Simulation summary

DFT (PBEsol) run on SnTiO3 (space group Amm2) finished: longest distance from Sn to its first shell of neighbours = 2.479 Å